First-principles data

Q: What does rev-vdW-DF2 give for a substitutional Ta impurity at the Nb site (site 5 of 5) in ordered NbAs₀.₅P₀.₅ (space group No. 5) (1 of 16 replaced) (remark: doubtful: it includes the strain energy of another functional's geometry)?
A: The substitution energy is 0.17 eV.

Q: What does HISS give for the In₂Al₂BAs₅ (112̄0) surface (space group No. 160) (8.0 Å thick film) (remark: doubtful: it includes the strain energy of another functional's geometry)?
A: The surface energy σ is 0.48 J/m2.

Q: What does vdW-DF3-opt1 give for a substitutional Sr impurity at the Ba site in BaRh₃Ge₂ (space group No. 191) (1 of 6 replaced) (remark: doubtful: it includes the strain energy of another functional's geometry)?
A: The substitution energy is -0.20 eV.

Task: estimate the PET-OMat-S+D3(BJ) (machine-learned potential) result for Ga substituting for Zn in CdHg2ZnTe4 (space group P-42m) (1 in 4).
Answer: substitution energy 0.33 eV

Q: What does DFT-r2SCAN give for a sheet of SnZrO3 (space group R-3) (3 layers)?
A: The calculated minimum direct energy gap is 3.330 eV.

Q: What does AM05 give for a neutral B interstitial defect in TaV₂Mn₃ (space group No. 123) (24-atom supercell, referenced to the pure elements) (remark: doubtful: it includes the strain energy of another functional's geometry)?
A: The energy of formation is 1.44 eV.

Q: What does r²SCAN+rVV10 give for the (100) surface of TiPd3 (space group I4/mmm) (5.8 Å film)?
A: The surface energy σ is 2.37 J/m2.

Task: estimate the HSE06+D3(BJ) result for NbMoS₃Se (space group No. 6) (remark: doubtful: it includes the strain energy of another functional's geometry).
Answer: E_form -1.06 eV atom⁻¹

Q: What does DFT-r2SCAN give for a neutral O interstitial defect in YCuF₆ (space group No. 148) (32-atom supercell, referenced to the pure elements) (remark: doubtful)?
A: The energy of formation is 2.37 eV.

Q: What does DFT-HSE06 give for the Y₂Pt₂In₃ (1 0 0) surface (space group No. 12) (9.5 Å thick film)?
A: The work function φ is 3.73 eV.

Task: estimate the HSE12s result for ordered Ta₀.₄Nb₀.₆Ru (space group No. 10).
Answer: density of states N(E) averaged over approximately EF ± 0.4 eV 0.426 states/eV per atom

Q: What does DFT-PBEsol give for a neutral In-site vacancy (9-fold site) in Sr₂In (space group No. 157) (Sr-rich environment, 27 atoms per supercell)?
A: The energy of formation is 0.29 eV.

Task: estimate the DFT-r2SCAN result for Ba₃ScNb₂O₉ (space group No. 164).
Answer: cell parameter a 5.818 Å and c-axis lattice parameter 7.128 Å

Q: What does DFT-PBEsol give for Co substituting for Ni (next to 8 Ni and 4 Ti) in Ti3Ni13 (space group P-6m2) (1 in 39)?
A: The substitution energy is 0.35 eV.

Task: estimate the DFT-PBEsol result for the (110) surface of FeCo2Ga (space group Fm-3m) (4.0 Å film).
Answer: work function φ 4.80 eV

Q: What does DFT (LDA) give for TiMn₃Ir₂Al₂ (space group No. 115) (remark: doubtful)?
A: The density of states N(E) averaged over approximately EF ± 0.4 eV is 0.684 states/eV per atom, the spin polarization near the Fermi level is 62.55 % and the largest atomic spin magnetic moment is 2.493 μB.

Task: estimate the HISS result for the Nb₅Mo (1 1 0) surface (space group No. 123) (4.6 Å thick film) (remark: doubtful: it includes the strain energy of another functional's geometry).
Answer: surface energy σ 2.61 J/m2

Task: estimate the r²SCAN+D3(BJ) result for the (100) surface of MgAg2Cu (space group I4/mmm) (4.0 Å film).
Answer: surface energy σ 1.34 J/m2

Q: What does vdW-DF-cx give for a neutral Y-site vacancy in La₂YPt₂ (space group No. 127) (calculated in a cell of 30 atoms)?
A: The density of states N(E) averaged over approximately EF ± 0.4 eV is 0.910 states/eV per atom.

Task: estimate the DFT-HSE06 result for Au substituting for Rh in IrRh2Pt (space group P4/mmm) (1 in 16) (remark: doubtful: it includes the strain energy of another functional's geometry).
Answer: substitution energy 1.04 eV

Task: estimate the r²SCAN+D4 result for the AgCd₂GaSe₄ (0 1 0) surface (space group No. 8) (6.3 Å thick film) (remark: doubtful: it includes the strain energy of another functional's geometry).
Answer: surface energy σ 0.39 J/m2

Q: What does rMS-RPBEl give for the (100) surface of TiVC (space group I-4m2) (8.2 Å film)?
A: The work function φ is 3.50 eV.

Task: estimate the DFT-r2SCAN result for the (010) surface of Al2AsSb (space group Amm2) (8.1 Å film).
Answer: density of states N(E) averaged over approximately EF ± 0.2 eV 0.394 states/eV per atom

Task: estimate the SevenNet-l3i5 (machine-learned potential) result for a substitutional Hf impurity at the In site (site 2 of 2) in In₂Ga₅P₇ (space group No. 8) (1 of 4 replaced).
Answer: substitution energy -0.63 eV